Calculated properties

We ran r2SCAN+rVV10 on RuCp2 adsorbed on bare β-Mo2N(001) (molecularly adsorbed at 0.69 per nm²) (remark: partly dissociated, with a bond stretched by over 18%; the surface is metastable, as it has a lower form; a bond of the surface opens) and found that its shortest Ru-Mo bond length between adsorbate and surface is 2.50 Å, its shortest C-Mo bond length between adsorbate and surface is 2.27 Å, its shortest H-Mo bond length between adsorbate and surface is 2.05 Å, its shortest Ru-N bond length between adsorbate and surface is 2.05 Å, its maximum change in Ru–C bond length upon adsorption is 1.779 Å and its maximum change in C–H bond length upon adsorption is 0.064 Å.
We ran r2SCAN+rVV10 on tricarbonyl(2,3-dimethylbutadiene)ruthenium adsorbed on bare Mo(110) (coverage 0.89 per nm², intact) (remark: at best metastable, as a reacted form is lower in r2SCAN+rVV10) and found that its shortest Ru-Mo bond length between adsorbate and surface is 2.74 Å, its shortest C-Mo bond length between adsorbate and surface is 2.17 Å, its shortest O-Mo bond length between adsorbate and surface is 2.15 Å, its maximum change in C–O bond length upon adsorption is 0.197 Å, its maximum change in Ru–C bond length upon adsorption is 0.126 Å and its maximum change in C–C bond length upon adsorption is -0.015 Å.